First-principles data

1. monoclinic Hg<sub>3</sub>ZrTe<sub>2</sub>Br<sub>6</sub> (C2/c, No. 15): r2SCAN+rVV10 cell volume per atom 32.0 Å³/atom
2. orthorhombic InF (Pbcm, No. 57): DFT (r2SCAN) calculated minimum vertical gap between the valence and conduction bands 1.44 eV
3. rhombohedral Li<sub>2</sub>CN<sub>2</sub> (R-3m, No. 166): DD-r2SCANH calculated band gap 6.91 eV
4. tetragonal PaGeSb (P4/nmm, No. 129): DFT (r2SCAN) rms Fermi velocity 4.82 10⁵ m/s, maximum-to-minimum plasma frequency ratio 1.67
5. AgBiS2 (R-3m): DFT (r2SCAN) lowest optic-mode frequency ω<sub>opt</sub>,min 61 1/cm, lowest polar phonon frequency 61 1/cm, wavenumber span over which the real part of the dielectric function ε<sub>1</sub> is negative, within 30 to 330 cm⁻¹ 49 1/cm
6. monoclinic TaSeS<sub>2</sub> (P2<sub>1</sub>/m, No. 11): DFT (r2SCAN) bandwidth of hyperbolic dispersion 1.37 eV, C* 13, CIE L* 69, CIELAB a* -1, b* component in CIE L*a*b* color space 13, smallest eigenvalue of the plasma frequency tensor 1.51 eV
7. tetragonal Y<sub>2</sub>TlGe<sub>2</sub> (P4/mbm, No. 127): DFT (r2SCAN) heat of formation -0.73 eV atom⁻¹
8. Li2IrF (R-3m): DFT (r2SCAN) net magnetic moment μ 0.00 μB/atom
9. tetragonal LaTc<sub>2</sub>P<sub>2</sub> (I4/mmm, No. 139): DFT (r2SCAN) ρ 7.38 g/cm3, formation energy with respect to competing phases 4 meV per atom, cohesive energy per atom 5.67 eV atom⁻¹, DOS at the Fermi level 0.47 per eV per atom
10. FeSi-type ZrSb: DFT (PBEsol) bulk resistivity at room temperature 20.1 μΩ cm
11. orthorhombic La<sub>2</sub>NiPt (Amm2, No. 38): isotropic Eliashberg theory in PBEsol isotropic Eliashberg T<sub>c</sub> 0.6 K
12. monoclinic Sn<sub>2</sub>(SO<sub>4</sub>)F<sub>2</sub> (C2/c, No. 15): r2SCAN+rVV10 wavenumber of the lowest optical phonon at the Γ point 37 1/cm, maximum phonon frequency ω<sub>max</sub> at Γ (with NAC) 1236 1/cm, smallest principal static dielectric constant 12.90
13. hexagonal HfAs (P6<sub>3</sub>/mmc, No. 194): DFT (r2SCAN) heat of formation -1.11 eV atom⁻¹
14. monoclinic Pb<sub>7</sub>O<sub>4</sub>(BO<sub>3</sub>)Br<sub>3</sub> (C2/c, No. 15): hybrid DFT (HSE06) calculated band gap 2.81 eV
15. rhombohedral LaWN<sub>3</sub> (R3c, No. 161): DD-r2SCANH with spin-orbit coupling DD-r2SCANH minimum direct gap minus fundamental gap 0.25 eV
16. tetragonal KLiHgS<sub>2</sub> (I-4m2, No. 119): G0W0 with spin-orbit coupling calculated band gap 2.36 eV
17. trigonal SnGe<sub>2</sub>Te<sub>3</sub> (P3m1, No. 156): r2SCAN+rVV10 static k value 121.7
18. rhombohedral NaTaO<sub>3</sub> (R3c, No. 161): r2SCAN, of the electrons alone, at long wavelengths Δn 0.001, optical index n 2.150
19. monoclinic Li<sub>2</sub>CuTaO<sub>4</sub> (C2/m, No. 12): DFT (r2SCAN) heat of formation -2.35 eV atom⁻¹
20. monoclinic Th<sub>2</sub>OsGe<sub>2</sub> (C2/m, No. 12): PBEsol, fully quasi-harmonic full-QHA α<sub>V</sub>/3 at 300 K (PBEsol) 11.5 ppm/K
21. rhombohedral Ba<sub>3</sub>Ge<sub>2</sub>O<sub>4</sub>Te<sub>3</sub> (R3m, No. 160): r2SCAN with independent particles and HSE06's gap, at long wavelengths zero-frequency birefringence at the independent-particle level 0.246, long-wavelength refractive index (IPA) 2.14
22. tetragonal TaO(PO<sub>4</sub>): DFT (r2SCAN) heat of formation -2.79 eV atom⁻¹
23. trigonal CaLa<sub>2</sub>GeCl<sub>4</sub> (P-3m1, No. 164): r2SCAN+rVV10 ρ 3.79 g/cm3, formation energy with respect to competing phases 30 meV per atom, cohesive energy per atom 4.78 eV atom⁻¹
24. rhombohedral RuZnH<sub>2</sub> (R-3m, No. 166): DFT (r2SCAN) ρ 8.39 g/cm3, cohesive energy per atom 3.00 eV atom⁻¹, DOS at the Fermi level 0.384 per eV per atom